formula  symmetry  theory  magnon band width W_mag (linear-response method) [meV]  linear-response Curie–Weiss temperature ΘCW [K]  spin-wave velocity vsw from linear-response theory [km s⁻¹]
Ba2CrOsO6  P-6m2  r2SCAN linear response  240  -925  66.0
MgVICl3  P2/m  r2SCAN linear response  109  -382  40.4